First-principles data

Compound; Symmetry; Case; Theory; Remark; Average electron effective mass [m_e]; experiment
trigonal Al2TeO6; P-31m, trigonal; -; HLE16; -; 0.36; -
triclinic C16H4Cl4N4; P-1, triclinic; biaxially strained by +1% in the (001) plane, cell otherwise fixed; r²SCAN+D3(BJ); doubtful; 3.73; -
perovskite SrSnO3; Pnma, orthorhombic; +3.6% shear, axes [001] and [010]; LDA; -; 0.39; -
cubic Sr2NbIrO6; Fm-3m, cubic; -; PBEsol; doubtful; 0.38; -
orthorhombic TiSSe; I2_12_12_1, orthorhombic; +2% [010] uniaxial strain, lateral dimensions fixed; PBEsol; -; 1.32; -
monoclinic Sr3CaZn4O8; Pm, monoclinic; -; PBEsol; -; 0.31; -
orthorhombic SnZrO3; Amm2, orthorhombic; -; TASK; -; 0.39; -
cubic Sr2ZrPdO6; Fm-3m, cubic; -; PBEsol; doubtful; 0.38; -
trigonal InAl5P2As4; P3m1, trigonal; 1.5 GPa; PBEsol; -; 0.34; -
PbSnS2; Amm2; -1% biaxial strain in the (001) plane; r²SCAN+rVV10; -; 0.21; -
orthorhombic BaBiCuS2Se; Cmcm, orthorhombic; -; r²SCAN; -; 0.32; -
orthorhombic C3H20N4Se10; Fmm2, orthorhombic; -; HSE06+D3; -; 0.96; -
C2H8Cl2N4O2Zn; P-1; -; PBEsol; -; 0.67; -
triclinic C2H18CdN2O12S2; P-1, triclinic; 1 GPa; HSE06+D3(BJ); -; 0.81; -
trigonal BaHfTa2O8; P-3m1, trigonal; -; SCAN; -; 0.96; -
tetragonal Pb4Zr3O10; I4/mmm, tetragonal; -; PBEsol; -; 0.39; -
BeMg3S2Te2; R3m; -; PBEsol; -; 0.24; -
tetragonal Ga2Al4P3Sb3; P-4m2, tetragonal; -1.2% (001) biaxial strain; PBEsol; -; 0.14; -
trigonal Mg3Cd3Se5Te; P3m1, trigonal; -; PBEsol; -; 0.11; -
cubic SnGe5N8; F-43m, cubic; -; PBEsol; -; 0.17; -
SrPtCl6; R-3m; -; PBEsol+SOC; doubtful; 0.46; -
PbGe4O9; C2; +2.4% uniaxial strain along [100]; OFR2; doubtful; 1.41; -
orthorhombic NaHS; Pmc2_1, orthorhombic; -; PBEsol; -; 0.42; -
monoclinic Ga4TeSe3; Cm, monoclinic; +2.4% [010] uniaxial strain, lateral dimensions fixed; r²SCAN+D3(BJ); -; 0.16; -
O3-NaCoO2; R-3m; -0.5% uniaxial strain along [1-100]; PBEsol; doubtful; 1.06; -
orthorhombic Zn4SSe3; Amm2, orthorhombic; -; LMBJ; -; 0.22; -
monoclinic C7H8Te; P2_1, monoclinic; -; rVV10; doubtful; 2.58; -
zinc-blende GaN; -; +1.6% [110] uniaxial strain, lateral dimensions fixed; mTASK; -; 0.16; unstrained GaN (zincblende, F-43m): electron mass = 0.15 m_e
RbAuC2; P42/mmc; -; rMGGAC; -; 0.36; -
triclinic C4H8N10O8; P-1, triclinic; 3 GPa; TASK; doubtful; 4.50; -
monoclinic Sr2GeO2Te2; C2/m, monoclinic; -; MGGAC; -; 1.32; -
monoclinic In2HfZrF10; Cm, monoclinic; at the lattice parameters of In2ZrTiF10; r²SCAN; doubtful; 3.42; -